[PET-OMat-S (machine-learned potential)] TiO2 (Pnma), Er(Ti) defect, 1 of 8 replaced: substitution energy = 0.93 eV
[DFT (r2SCAN)] TiNiSi2 (Pmm2), In substituting for Si (site 1 of 2), 1 in 16: substitution energy = 0.97 eV
[PET-OMat-S (machine-learned potential)] In2AlP2As (P3m1), Ge(P) defect (next to 3 Al and 1 In), 1 of 8 replaced: substitution energy = 1.33 eV
[PET-MAD-S 1.6 (machine-learned potential)] MoB4 (Immm), C(B) defect, 1 of 20 replaced: substitution energy = 1.74 eV
[DFT (r2SCAN)] TaRe (Cmmm), Ag(Re) defect, 1 of 16 replaced (remark: doubtful: it includes the strain energy of another functional's geometry): substitution energy = 2.10 eV
[rSCAN] KSrVO4 (Pnma), Pb(Sr) defect, 1 of 4 replaced (remark: doubtful: it includes the strain energy of another functional's geometry): substitution energy = 4.61 eV
[SCAN] LaRu3Si2 (P6/mmm), Ba(La) defect, 1 of 6 replaced (remark: doubtful: it includes the strain energy of another functional's geometry): substitution energy = 1.00 eV
[DFT (PBE)] TaTiAl8 (P2/m), B(Al) defect (site 1 of 4), 1 of 32 replaced: substitution energy = 1.53 eV
[MACE-MPA-0+D3(BJ) (machine-learned potential)] WMo3S6Se2 (P3m1), Br(Se) defect (next to 3 W), 1 of 6 replaced: substitution energy = 0.60 eV
[DFT (PBE)] PtInGa (F-43m), Pd(Pt) defect, 1 of 8 replaced (remark: doubtful: it includes the strain energy of another functional's geometry): substitution energy = 0.28 eV
[DFT (PBE)] HfTaAlC (P-3m1), Zn(Al) defect, 1 of 8 replaced: substitution energy = 0.59 eV
[DFT (r2SCAN)] Mg2Zn4S3Se3 (P3m1), Ga(Zn) defect (site 2 of 4), 1 of 12 replaced: substitution energy = 1.54 eV
[PET-MAD-S 1.6 (machine-learned potential)] Al2PAs (R3m), Mg(Al) defect (next to 3 As and 1 P), 1 of 14 replaced: substitution energy = 0.75 eV
[PBE+D3(BJ)] Bi5Sb3 (R3m), Pb(Sb) defect, 1 of 12 replaced (remark: doubtful): substitution energy = 0.36 eV
[MACE-MPA-0 (machine-learned potential)] tetragonal LaC2, Y(La) defect, 1 of 8 replaced: substitution energy = 0.20 eV
[PET-MAD-S 1.6 (machine-learned potential)] Al3SbAs2 (Imm2), S(Sb) defect, 1 of 5 replaced: substitution energy = -1.25 eV
[DFT (PBE)] WSiC2 (R3m), vanadium at the W position, 1 of 7 replaced: substitution energy = -0.90 eV
[DFT (PBEsol)] Pt2Al3 (P-3m1), Pd(Pt) defect, 1 of 12 replaced: substitution energy = 0.51 eV
[DFT (PBE)] Ir2SbAsS2 (P21), Si substituting for Sb, 1 in 4 (remark: doubtful: it includes the strain energy of another functional's geometry): substitution energy = 0.04 eV
[rVV10] W2Mo2S7Te (P3m1), N(S) defect (site 1 of 7), 1 of 21 replaced: substitution energy = 1.87 eV
[MACE-MPA-0 (machine-learned potential)] TiAlC2 (R-3m), S(C) defect, 1 of 14 replaced: substitution energy = -1.70 eV
[DFT (PBEsol)] NiAs-type PdSb, Pt(Pd) defect, 1 of 16 replaced: substitution energy = 0.07 eV
[MACE-MPA-0 (machine-learned potential)] InGaZnO4 (R3m), Pb(Ga) defect, 1 of 4 replaced: substitution energy = 3.53 eV
[DFT (PBEsol)] C15 SrPt2, Ba(Sr) defect, 1 of 8 replaced: substitution energy = 0.24 eV
[DFT (PBE)] PtHg2GaPb2 (R-3m), Zn substituting for Ga, 1 in 4 (remark: doubtful): substitution energy = 0.06 eV
[PET-OMat-S+D3(BJ) (machine-learned potential)] Li3PSeS3 (Cm), Br(Se) defect, 1 of 8 replaced: substitution energy = -0.42 eV
[DFT (PBE)] beta-MoGe2 (I4/mmm), Ga substituting for Ge, 1 in 18: substitution energy = -0.10 eV
[r2SCAN+rVV10] Fe2Si (I4/mmm), Sb(Si) defect, 1 of 9 replaced (remark: doubtful: it includes the strain energy of another functional's geometry): substitution energy = -0.01 eV
[DFT (PBE)] Ta2Hf2CN3 (P-6m2), Mo(Hf) defect, 1 of 8 replaced: substitution energy = 2.58 eV
[DFT (PBEsol)] Ti7PtSi8 (Pm), As(Si) defect (site 1 of 8), 1 of 16 replaced (remark: doubtful: it includes the strain energy of another functional's geometry): substitution energy = 0.53 eV
[MACE-MPA-0+D3(BJ) (machine-learned potential)] Ga4TeSe3 (P3m1), Cl(Se) defect (site 2 of 3), 1 of 12 replaced: substitution energy = -0.11 eV
[PBE+D4] In6TeSe3S2, I(S) defect in a sheet, 1 of 6 replaced (remark: doubtful: it includes the strain energy of another functional's geometry): substitution energy = 1.01 eV